1. TiN(111), with a full layer of O in the places of the next N, and H on one O in three versus methylated amorphous SiO2 (a model of SiOCH), with 2.8 Si-CH3 and 1.4 OH per nm², initial uptake of bis(ethylcyclopentadienyl)ruthenium after the inhibitor (dimethylamino)trimethylsilane (100 Pa; a layer with a one-molecule gap in each cell wherever it stays, which leaves SiOCH with none), precursor gas at 10 Pa: transition-state theory on optB88-vdW//r²SCAN+rVV10 (no better than guessing on published processes) (remark: r2SCAN+rVV10 missed its lab check on sticking probabilities; first steps on ideal surfaces, not a film's selectivity; one patch of a glass that a learned potential made; the limits are for a further step that takes 1 s or no time; the slab may have a lower form; this approach missed its lab check on selectivity; uptake on SiOCH may be too high; uptake on oxidised TiN is rough) lower limit of log10(uptake rate on oxidized TiN / uptake rate on SiOCH) at 150 °C 2.2, upper estimate of the log10 relative uptake rate, surface-oxidized TiN versus SiOCH, at 150 °C 18.1